Task: estimate the r2SCAN meta-GGA result for SnS in Ama2.
Answer: hole mass in the heaviest direction 0.67 mₑ, holes' distance to the next band at their edge 1.59 eV, electrons' least distance to the next band, among the states near their edge 2.59 eV, holes' least distance to the next band, among the states near their edge 1.18 eV and mean electron mass within the layers in r2SCAN 0.79 mₑ
Experiment gives SnS (orthorhombic, Pnma) a hole mass of 0.95 m_e (density-of-states).

Task: estimate the r2SCAN+rVV10 result for Rb$_2$AgInBr$_6$ in Fm-3m.
Answer: hole mass in the heaviest direction 0.62 mₑ, holes' distance to the next band at their edge 0.00 eV, electrons' least distance to the next band, among the states near their edge 3.67 eV, holes' least distance to the next band, among the states near their edge 0.00 eV, greatest mass of either carrier in any direction 0.62 mₑ and greater of the two carriers' density-of-states masses 3.87 mₑ